DFT results

crystal  space group  method  bulk modulus B0 [GPa]
Cu2RuV  P4/mmm  SOGGA  227
AuNb  Cmme  HSE  169
CaO6TiY2  R3  GGA-PBEsol  137
Cd3S2Se4Zn3  Cm  GGA-PBEsol  61
Cd5PbSSe5  R3  PET-MAD-S 1.6 (machine-learned potential)  41
BiLaO6Ti  P312  MACE-MPA-0 (machine-learned potential)  123
Li5Cu3  P4/mmm  GGA-PBEsol  37
CaCuMgSi2  I-4m2  PET-MAD-S 1.6 (machine-learned potential)  66
Rb4SeTe  P4/mmm  PET-MAD-S 1.6 (machine-learned potential)  14
Sc2Ti4C3  C2/m  PET-MAD-S 1.6 (machine-learned potential)  114
AgAu2Ga2La  P-3m1  MACE-MPA-0 (machine-learned potential)  80
C3Si2Ti  P63mc  SOGGA11  202
NTiW  Imma  GGA-PBEsol  272
AgCl4In  I-4  GGA-PBEsol  4
ordered Al2CS0.5Se0.5  I-4  r²SCAN  116
Pt2S3Se3Ti  Cm  rVV10  44